Computed values

Calculations on Pca2₁ Hf0.5Zr0.5O2 with 6.25% Y on cation sites, compensated by vacancies on 1.56% of O sites ((001) epitaxial film, biaxial strain of -3%, alloy modelled by one Hf15Zr15Y2O63 SQS, spatially uniform switching via a tetragonal structure) with HSE06 on r2SCAN+rVV10 geometries yield a calculated band gap (at the transition state) of 5.2 eV.